At the one-shot HSE06 on r2SCAN+rVV10 orbitals and geometries level, a free-standing (211) film of 5 cation layers cut from antipolar orthorhombic (Pbca) Hf0.5Zr0.5O2 (indexed on a 10.0 × 5.2 × 5.1 Å cell, Hf and Zr in alternate planes, with 3 HF taken up on each face per 90 Å² cell) (remark: not checked against measurements; sensitive to the arrangement of H; the k-mesh can miss a band edge) shows an electron affinity from the bulk band edge for the surface with the higher vacuum level of 2.98 eV and an electron affinity (EA) based on the bulk conduction band edge, on the side where the vacuum level is lower of 2.29 eV.
At the one-shot HSE06 on r2SCAN+rVV10 orbitals and geometries level, a vacuum-separated ZrO2 (101) slab containing 5 cation planes and constructed from the tetragonal structure (space group P42/nmc) (4 O replaced with 4 NH per face per 45 Å² surface unit cell, indices based on a 3.6 × 3.6 × 5.2 Å unit cell) (remark: not checked against measurements; sensitive to the arrangement of H; the k-mesh can miss a band edge) shows an electron affinity from the bulk band edge for the surface with the higher vacuum level of 0.92 eV and an electron affinity (EA) based on the bulk conduction band edge, on the side where the vacuum level is lower of 0.85 eV.